DFT results

HfTiVInC in Pmmm by PBEsol (remark: doubtful: the cell and its end members may not have kept one structure) → ΔH_mix relative to HfTi2InC (P4/mmm) and HfV2InC (P4/mmm) -16.50 meV/atom